Simulation summary

At the DFT-LDA level, Mg3Cu2In (P4/mmm) shows a formation energy of -0.09 eV atom⁻¹.